Computed values

Q: What does ωB97X-D3(BJ) give for gaseous SiF3(iPr-amd)⁺ (doublet, cation of: (N,N'-diisopropylacetamidinato)trifluorosilane)?
A: The minimum center–ligand bond length r(Si–F) is 1.578 Å, the center-to-ligand d$_{max}$(Si–F) is 1.591 Å, the minimum center–ligand bond length r(Si–N) is 1.885 Å, the center-to-ligand d$_{max}$(Si–N) is 2.038 Å, the θ$_{min}$(F–Si–F) is 101 degrees and the maximum F-Si-F angle is 118 degrees.